Calculated properties

Formula; Case; Functional; Remark; Result
cyclic CCCCH(O)CH adsorbed on the Ru(10-15) surface; -; rev-vdW-DF2; this method missed its lab check; reaction energy to form it from the gases H2O, CH4 and H2 5.67 eV
CH3C(O)CC(CH2)O adsorbed on the Mo (110) facet; -; r²SCAN+rVV10//rev-vdW-DF2; the same calculation in rev-vdW-DF2 missed its lab check; reaction energy to form it from the gases CH4, H2O and H2 3.40 eV
self-trapped hole center in the peroxide configuration (q = +2) in a-InGaZnO4 (quench rate 270 K ps⁻¹); on atoms within a few Å of an O site at the top of the valence band, originally bonded to Zn at 1.95 Å, In at 2.10 Å, Ga at 2.12 Å, Ga at 2.13 Å, Fermi level at the conduction band minimum, against the perfect film; HISS; "a learned potential made the glass; not checked against measurements, and a related check on crystals missed; one site in one model; includes a lasting rearrangement of the glass"; formation energy at charge +2 4.52 eV
CCHC adsorbed on the Rh(111) surface precovered with 4.0 × 10^14 CO/cm²; supercell area of 1.01 nm²; optB88-vdW//rev-vdW-DF2; the same calculation in rev-vdW-DF2 missed its lab check on clean surfaces; "E_f (vs. CH4(g), H2(g)) 4.00 eV; shift in adsorption energy vs. the clean surface (positive if weaker) 0.00 eV"
amorphous indium zinc oxide (In:Zn = 1:1 in atomic ratio) with interstitial oxygen; at a site where it rests at charge 0 as a peroxide ion, with O bonded to Zn at 1.97 Å, In at 2.33 Å, In at 2.40 Å, and O bonded to In at 2.17 Å, Zn at 2.35 Å, In at 2.38 Å, Fermi level at the conduction band minimum, against ½O2; DD-PBE0; "a learned potential made the glass; not checked against measurements, and a related check on crystals missed; a single hole may be bound too weakly; one site in one model"; formation energy at charge -1 0.44 eV
Ti(CH3CH(CH2)CH3)Br3 adsorbed on Al-terminated Al3Ti(110); -; rev-vdW-DF2; this method missed its lab check; formation energy w.r.t. Ti(s) + HBr(g) + CH4(g) + H2(g) -3.35 eV
Al(CH3)Cp adsorbed on Al-terminated RuAl(100); -; optB88-vdW//rev-vdW-DF2; the same calculation in rev-vdW-DF2 missed its lab check; ΔE_f (vs. Al(s), CH4(g), H2(g)) 5.30 eV
adsorbed COH on silicon-terminated MoSi2(10-11) (hexagonal polymorph); -; r²SCAN+rVV10//rev-vdW-DF2; the same calculation in rev-vdW-DF2 missed its lab check; reaction energy to form it from the gases CH4, H2O and H2 2.08 eV
adsorbed CH3N on Al-terminated θ-CuAl2(001); -; rev-vdW-DF2; this method missed its lab check; reaction energy to form it from the gases CH4, NH3 and H2 -0.37 eV
oxygen vacancy near the a-HfO2/a-InGaZnO4 interface; z = 5.1 Å into a-InGaZnO4 (z = 0 at interface 1), bonding neighbors: 2 Ga, 1 In, 1 Zn, E_F = 0 at the a-InGaZnO4 VBM, O2 molecules as chemical potential reference; HSE06; "one site in one model; the defect moves or rebonds away from this site; not converged with the cell's size; a lower structure may be missing; not checked against measurements"; formation energy of the defect with charge q = +2 -2.61 eV
H_i near the interfaces of the Hf0.5Zr0.5O2/SiO2/Si(001) stack; 0.3 Å into the amorphous SiO2 from interface 4, the lower (001) face of Si against SiO2, bonded to 1 O at charge +1, bonded to 1 Si at charge -1, Fermi level at the VBM of Si, against H2 molecules; HISS; "one site in one model; not checked against measurements"; "formation energy of the defect with charge q = +1 0.16 eV; formation energy of the defect with charge q = 0 1.75 eV"
Ta(NH2)I2 adsorbed on N-terminated ε-TaN(10-11); -; RPBE//rev-vdW-DF2; "the same calculation in rev-vdW-DF2 missed its lab check; some starts fell apart, so it may be short-lived"; formation energy w.r.t. Ta(s) + HI(g) + NH3(g) + H2(g) -4.02 eV